Simulation summary

[r2SCAN meta-GGA] YTlSe₂ (P6₃/mmc), (0001)-plane biaxial strain: -2%: static dielectric constant = 21.5
[DFT (PBEsol)] Na₂CuPS₄ (I4̄): static dielectric constant = 13.8
[r2SCAN meta-GGA] ordered Mg₀.₄Zn₀.₆Te (I4̄m2), +1.5% strain along [110], no Poisson relaxation: static dielectric constant = 9.4
[DFT (PBEsol)] K₂ScInI₄Br₂ (P1̄), cell parameters taken from Rb₂ScInI₄Br₂: static dielectric constant = 14.2